Simulation summary

Q: What does revTPSS give for Sr3HfSnO7 in I4mm (remark: doubtful: it includes the strain energy of another functional's geometry)?
A: The formation energy is -2.87 eV per atom.

Task: estimate the r2SCAN+rVV10 result for Nb2Mo5 in C2/m.
Answer: formation energy -0.10 eV per atom

Task: estimate the DFT (PBEsol) result for AuNiCo6In4 in P3m1.
Answer: formation energy 0.18 eV per atom

Task: estimate the r2SCAN meta-GGA result for Pd2AuTe6 in P-31m (P-31m order with 33% unlike pairs).
Answer: formation energy -0.23 eV per atom

Q: What does BEEF-vdW give for VMo2PtSe8 in P2/m (remark: doubtful: it includes the strain energy of another functional's geometry)?
A: The formation energy is -0.38 eV per atom.

Task: estimate the PET-MAD-S 1.6 (machine-learned potential) result for Ir4MgZnAl2 in I4/mmm.
Answer: formation energy -0.69 eV per atom

Task: estimate the PET-MAD-S 1.6 (machine-learned potential) result for BaYCu2Ga2 in P-3m1.
Answer: formation energy -0.47 eV per atom

Q: What does PET-MAD-S 1.6 (machine-learned potential) give for InYZn in P-62m?
A: The formation energy is -0.56 eV per atom.

Task: estimate the DFT (PBEsol) result for SrCa3Rh2Ag2N2 in Fmmm.
Answer: formation energy -0.55 eV per atom

Q: What does PET-OMat-S (machine-learned potential) give for CoRhAs2 in Pmc2_1?
A: The formation energy is -0.37 eV per atom.

Q: What does MS2 give for RuNi3Ge2Si2 in Amm2 (remark: doubtful: it includes the strain energy of another functional's geometry)?
A: The formation energy is -0.28 eV per atom.

Q: What does r2SCAN meta-GGA give for MoRh8 in I4/mmm?
A: The formation energy is -0.14 eV per atom.

Q: What does TM give for Pd2TeSe6 in P-31m?
A: The formation energy is -0.16 eV per atom.

Task: estimate the HSE06 hybrid DFT result for Cr3Sn in Pm-3n.
Answer: formation energy 1.13 eV per atom

Task: estimate the PET-OMat-S (machine-learned potential) result for PbZnSeTe in P2/m.
Answer: formation energy -0.34 eV per atom

As measured, HgS (F-43m) has a formation enthalpy of -53.6 kJ/mol (black, cubic).
Q: What does HSE06+D3(BJ) give for β-HgS in F-43m?
A: The formation energy is -0.29 eV per atom.

Q: What does DFT (PBEsol) give for Cd2GeSe4 in Aem2 (remark: doubtful: it relaxed to a cell whose proportions differ from the given one's by over 8%)?
A: The formation energy is -0.36 eV per atom.

Q: What does r2SCAN meta-GGA give for Y4IrSe3 in Cmmm?
A: The formation energy is -1.78 eV per atom.

Q: What does PET-OMat-S (machine-learned potential) give for Ba2Ni4Sn3Bi in P-4m2?
A: The formation energy is -0.34 eV per atom.

Q: What does DFT-LDA give for TlAgCdS2 in P2/c?
A: The formation energy is -0.36 eV per atom.

Task: estimate the LAK result for NaCuBi2O2Se2 in P-4m2.
Answer: formation energy -0.85 eV per atom

Task: estimate the r2SCAN meta-GGA result for FeCo3Ge in Cmcm.
Answer: formation energy -0.15 eV per atom

Q: What does DFT (PBEsol) give for ScIrCoSn in F-43m?
A: The formation energy is -0.57 eV per atom.

Q: What does LAK give for SnPtS3Te in P3m1 (remark: doubtful: it includes the strain energy of another functional's geometry)?
A: The formation energy is -0.25 eV per atom.